Crystal  Symmetry  Theory  Volume [Å³ per atom]
NiPd2O5  No. 2  r2SCAN+U+rVV10  10.7
TaCo3CuAs4  Pm  r2SCAN+rVV10  13.9
LaNbO3  No. 4  DFT (r2SCAN)  14.1
LaGa3O3  P21  DFT (r2SCAN)  14.5